DFT results

Calculations on conduction electrons in InCu$_{4}$Dy (F$\bar{4}$3m) with r²SCAN + SOC (remark: The undoped crystal's own electrons and holes change the coefficient by 10 μV/K or more up to 10²⁰ per cm³ at 300 K, up to 10²⁰ at 600 K and up to 10²⁰ at 900 K, and the second set's often at heavier doping and lower temperature too. Those values, of which some even have their sign reversed, hang on the overlap, and on giving electrons and holes the same relaxation time. r2SCAN can close a real gap. In the DFT code and without spin-orbit coupling, HSE06 gives these bands no gap) yield a Seebeck coefficient at 600 K (doping 1e+18 per cm³) of 13 μV/K, a Seebeck coefficient at 600 K (doping 1e+19 per cm³) of 10 μV/K, a Seebeck coefficient at 600 K (doping 1e+20 per cm³) of -15 μV/K and a Seebeck coefficient at 600 K (doping 1e+21 per cm³) of -53 μV/K. With HSE06 + SOC, we obtain for mobile holes (h⁺) in Bi$_{2}$OF$_{4}$ (C2/c) a Seebeck coefficient at 600 K (doping 1e+18 per cm³) of 774 μV/K, a Seebeck coefficient at 600 K (doping 1e+19 per cm³) of 576 μV/K, a Seebeck coefficient at 600 K (doping 1e+20 per cm³) of 378 μV/K and a Seebeck coefficient at 600 K (doping 1e+21 per cm³) of 182 μV/K. Calculations on free carriers (electrons) in Ba1 Ca1 Mg1 Sb2 (Cmc2_1) with r²SCAN + SOC (remark: The undoped crystal's own electrons and holes change the coefficient by 10 μV/K or more up to 10¹⁸ per cm³ at 600 K and up to 10¹⁹ at 900 K, and the second set's often at heavier doping and lower temperature too. Those values hang on the gap, and on giving electrons and holes the same relaxation time. r2SCAN usually makes a gap too narrow. HSE06 gives these bands a gap of 0.64 eV) yield a Seebeck coefficient at 600 K (doping 1e+18 per cm³) of -447 μV/K, a Seebeck coefficient at 600 K (doping 1e+19 per cm³) of -280 μV/K and a Seebeck coefficient at 600 K (doping 1e+20 per cm³) of -114 μV/K. Calculations on holes in K2PtAs2 (Cmcm) with HSE06 + SOC yield a Seebeck coefficient at 600 K (doping 1e+18 per cm³) of 658 μV/K, a Seebeck coefficient at 600 K (doping 1e+19 per cm³) of 470 μV/K, a Seebeck coefficient at 600 K (doping 1e+20 per cm³) of 270 μV/K and a Seebeck coefficient at 600 K (doping 1e+21 per cm³) of 57 μV/K.